First-principles data

- MgSe5Zn4 in R3m, No. 160: LAK (remark: doubtful: it includes the strain energy of another functional's geometry) ΔHf -1.00 eV/atom
- aluminum(III) oxide (Al2O3) in R3m, No. 160, -3% isotropic strain within the (0001) plane: PBE0@PBE theoretical bandgap 7.01 eV; vs measured: unstrained Al2O3 (α, R-3c): band gap 8.8 eV (direct)
- AlAsGa2P2 in P3m1, No. 156: GGA-PBEsol (remark: without LO-TO splitting) ω_max(Γ) 425 1/cm
- WTeO6 in P4mm: GGA-PBE cell volume per atom 13.9 Å^3/atom
- NiSi2Zr in Pmn21, No. 31, -0.5% isotropic strain within the (010) plane: AM05 electronic DOS in a window of about ±0.2 eV centered on the Fermi energy 0.297 states/eV per atom
- GeSi3W2 in Amm2, No. 38, +0.8% isotropic strain within the (001) plane: GGA-PBEsol electronic DOS in a window of about ±0.2 eV centered on the Fermi energy 0.111 states/eV per atom, strain energy Es 2.606 meV/atom, mean in-plane stress σ∥ (positive = tensile) 3.905 GPa
- YB2 in P6/mmm, on the lattice of ScB2: GGA-PBEsol theoretical bandgap 0.00 eV; vs measured: unstrained YB2 (phase not stated): band gap 0 eV (metallic, no gap)
- HgTe2Zn in P4/mmm, No. 123: PET-OMat-S (machine-learned potential) cell volume per atom 26.9 Å^3/atom